Calculated properties

| crystal | symmetry | method | result |
|---|---|---|---|
| orthorhombic MgRuSi₂ | #63 | r2SCAN | imaginary part of the interband dielectric function at 3 eV 16; imaginary part of the interband dielectric function at 5 eV 17 |
| tetragonal Ca₂CuAu₃Zn₄ | #115 | r2SCAN | imaginary part of the interband dielectric function at 3 eV 4.8; imaginary part of the interband dielectric function at 5 eV 5.3 |
| YMgPd4Al2 | R-3m | r2SCAN | imaginary part of the interband dielectric function at 3 eV 6.0; imaginary part of the interband dielectric function at 5 eV 5.3 |
| tetragonal HfTiNbPd | #99 | r2SCAN | imaginary part of the interband dielectric function at 3 eV 13; imaginary part of the interband dielectric function at 5 eV 8.5 |
| Ti5Ir6Zn | Immm | r2SCAN | imaginary part of the interband dielectric function at 3 eV 26; imaginary part of the interband dielectric function at 5 eV 13 |
| orthorhombic SrMgSn₂ | #62 | r2SCAN | imaginary part of the interband dielectric function at 0.5 eV 20; imaginary part of the interband dielectric function at 0.75 eV 12; imaginary part of the interband dielectric function at 1 eV 15; imaginary part of the interband dielectric function at 1.25 eV 26; imaginary part of the interband dielectric function at 1.5 eV 19; imaginary part of the interband dielectric function at 2 eV 21 |
| orthorhombic In₂Bi | #63 | r2SCAN+rVV10 | imaginary part of the interband dielectric function at 3 eV 10; imaginary part of the interband dielectric function at 5 eV 3.1 |
| β-Ta2H | C222 | r2SCAN | imaginary part of the interband dielectric function at 0.5 eV 31; imaginary part of the interband dielectric function at 0.75 eV 19; imaginary part of the interband dielectric function at 1 eV 16; imaginary part of the interband dielectric function at 1.25 eV 18; imaginary part of the interband dielectric function at 1.5 eV 17; imaginary part of the interband dielectric function at 2 eV 19 |
| tetragonal Y₄GeSiS₂ | #119 | r2SCAN | imaginary part of the interband dielectric function at 0.5 eV 19; imaginary part of the interband dielectric function at 0.75 eV 17; imaginary part of the interband dielectric function at 1 eV 16; imaginary part of the interband dielectric function at 1.25 eV 14; imaginary part of the interband dielectric function at 1.5 eV 13; imaginary part of the interband dielectric function at 2 eV 9.4 |
| monoclinic Ca₃Ir₂As₄ | #12 | r2SCAN | imaginary part of the interband dielectric function at 3 eV 9.2; imaginary part of the interband dielectric function at 5 eV 7.4 |
| ScNi5Ge2 | Immm | r2SCAN | imaginary part of the interband dielectric function at 3 eV 10; imaginary part of the interband dielectric function at 5 eV 8.4 |
| orthorhombic LaAg₂Zn₃ | #63 | r2SCAN | imaginary part of the interband dielectric function at 0.5 eV 91; imaginary part of the interband dielectric function at 0.75 eV 53; imaginary part of the interband dielectric function at 1 eV 36; imaginary part of the interband dielectric function at 1.25 eV 27; imaginary part of the interband dielectric function at 1.5 eV 23; imaginary part of the interband dielectric function at 2 eV 20 |